detailed balance with unit sticking on rev-vdW-DF2 gives AlH3(N(CH3)3)* on Mo(110) (remark: this method missed its lab check on binding energies; some starts fell apart, so it may be short-lived) a log10 k_des (s⁻¹) at 200 °C of -19.6, a log10 k_des (s⁻¹) at 300 °C of -13.2 and a log10 k_des (s⁻¹) at 400 °C of -8.7.